Computed values

DFT (PBE) predicts that Sn3Si3Ge10 in Imm2, orthorhombic has an E_f of 0.06 eV/atom.

In the lab, Cu (Fm-3m) shows a mean surface energy of 1.65 J/m² (solid-vapour). DFT (PBEsol) gives the (311) face of Cu (4.3 Å film) a surface energy per unit area of 1.94 J m-2.